compound & symmetry & system & method & DOS within ~0.4 eV of E$_{F}$ [states/eV per atom] \\
\hline
Pt3PdSi4 & Pm & Ga substituting for Si (site 3 of 4), 1 in 16 & PBEsol & 0.245 \\